First-principles data

At the rev-vdW-DF2//r²SCAN+rVV10 level, the reaction Hf(NMe2)4 → C8H23HfN4* + H* (by C-H scission; Hf(NMe2)4 = tetrakis(dimethylamido)hafnium) at a full inhibitor layer of aniline (bound by aniline → C6H6N* + ½ H2; 3.9 per nm²), less one molecule per cell, on clean (100) facet of Cu (1.01 nm² cell) (remark: not checked against measurements; from a constrained structure, not a true saddle; the inhibitors move aside, over an unknown barrier) shows a transition-state energy relative to the separated reactants of 0.38 eV and a reaction barrier from the adsorbed state of 1.31 eV.

According to r²SCAN+rVV10, the reaction [C4H10Si]H* + MoO2Cl2 → [C4H10Si]MoO2Cl* + HCl at a full inhibitor layer of butylsilane (bound by SiH3(nBu) → SiC4H11* + ½ H2; 5.6 per nm²) on clean TiN(100) (1.78 nm² cell) (remark: not checked against measurements; the reference layer relaxed to a lower form; the top may be a constrained point on the way into the layer) has a transition-state energy relative to the separated reactants of 2.66 eV.

At the optB88-vdW//r²SCAN+rVV10 level, the reaction Mo(NMe2)4 → Mo(NMe2)3* + NMe2* (Mo(NMe2)4 = tetrakis(dimethylamido)molybdenum) at a full inhibitor layer of aniline (bound by aniline → C6H6N* + ½ H2; 2.7 per nm²) on clean (110) facet of W (1.48 nm² cell) (remark: not checked against measurements; from a constrained structure, not a true saddle; its electronic state is in doubt) shows a transition-state energy relative to the separated reactants of 3.21 eV, a reaction barrier from the adsorbed state of 4.20 eV and a ΔETS = ETS(with inhibitor) − ETS(without inhibitor), best site on each surface of 7.37 eV.

According to ωB97M-V//r²SCAN+rVV10, the reaction O-H* + Hf(NMe2)4 → O-Hf(NMe2)3* + HNMe2 (Hf(NMe2)4 = tetrakis(dimethylamido)hafnium) at a full inhibitor layer of FC6H4NH2 (bound by FC6H4NH2 + OH* → C6H5NF* + H2O; 3.3 per nm²) on amorphous HfO2 with 6.7 OH per nm² (1.19 nm² cell) (remark: not checked against measurements; a surface atom is drawn up, over an unknown barrier; from a constrained structure, not a true saddle; one patch of a glass that a learned potential made; the inhibitors move aside, over an unknown barrier) has a transition-state energy relative to the separated reactants of -0.08 eV, a reaction barrier from the adsorbed state of 0.86 eV and a ΔETS = ETS(with inhibitor) − ETS(without inhibitor), best site on each surface of 2.05 eV.